* copper in Fm-3m, no. 225, Zr randomly substituted for Cu, 5.8 defects per 100 lattice sites: DFT (PBEsol) typical distance from Zr to the nearest Zr 3.34 Å, typical distance from Zr to the nearest Cu 2.59 Å, typical distance from Cu to the nearest Cu 2.47 Å